Simulation summary

rev-vdW-DF2 predicts that InSeCl7 (P1) has an atomic volume of 27.9 A^3/atom.

HSEsol predicts that cubic intermetallic BaPdZn3 (Pm-3m) (at 6 gigapascals) has an atomic volume of 21.2 A^3/atom.